{"formula": "YSc2InN4 (yttrium scandium indium nitride)", "sg": "P2/m, monoclinic", "case": "+1.5% (001) biaxial strain", "xc": "GGA-PBEsol", "longest N–neighbour distance in the first coordination sphere [Å]": 2.412, "strain component in the direction normal to (001) [%]": -0.751}
{"formula": "Fe-Co compound Fe7Co", "sg": "Im-3m, cubic", "xc": "r2SCAN meta-GGA", "remark": "doubtful: it includes the strain energy of another functional's geometry", "formation energy per atom [eV atom⁻¹]": -0.04}